With r2SCAN+rVV10, we obtain for CaCrO6Te [No. 149] a calculated energy band gap of 0.8 eV.
Calculations on AlMg3Sr2 [No. 194] with r2SCAN+rVV10 yield a ρ_calc of 2.65 g/cm³, a formation energy with respect to competing phases of 19 meV atom⁻¹, a crystal binding energy relative to isolated atoms of 2.32 eV per atom and an electronic density of states at the Fermi level N(E_F) of 0.59 per eV per atom.